{"compound": "Sc8ZnGa2", "space_group": "C2/m", "method": "r2SCAN meta-GGA", "Sc 3d PDOS per atom integrated over occupied states": 1.9, "scandium 3d band centre (filled states only, Fermi level at zero) [eV]": -1.19, "Zn 3d PDOS per atom integrated over occupied states": 9.9, "zinc 3d band centre (filled states only, Fermi level at zero) [eV]": -7.33, "Ga 4s PDOS per atom integrated over occupied states": 1.3, "gallium 4s band centre (filled states only, Fermi level at zero) [eV]": -6.64}
{"compound": "Cd1 O6 Pb1 Te1", "space_group": "P-31c", "method": "r2SCAN + SOC", "valence-band spin-splitting energy [meV]": 0.00, "valence-band spin-splitting coefficient α [eV Å]": 0.00, "conduction-band spin splitting Δc [meV]": 0.00, "coefficient α of the linear-in-k spin splitting in the conduction band [eV Å]": 0.00}
{"compound": "Br2 Cd1 O2 Sn2", "space_group": "C2/m", "method": "r2SCAN+rVV10 shifted to the HSE06 gap", "n(589 nm, E ⊥ ab)": 2.26, "refractive index along the b axis at 589 nm": 2.36, "index of refraction along a at a wavelength of 589 nm": 2.48}
{"compound": "Bi2 Ca1 O8 Sn1", "space_group": "Cmmm", "method": "r2SCAN meta-GGA", "ΔEf [eV per atom]": -1.5}